First-principles data

Task: estimate the MACE-MPA-0 (machine-learned potential) result for GaInCdSe4 in P222.
Answer: VRH shear modulus G 15.32 GPa, VRH Young's modulus 39.65 GPa, highest Gamma-point phonon wavenumber of the calculated cell 214.2 cm-1, mixing energy relative to CdIn2Se4 and CdGa2Se4 in the P-42m structure -1.392 meV per atom, Poisson's ratio from the Hill-averaged bulk and shear moduli 0.294 and polycrystalline P-wave velocity 3.240 km/s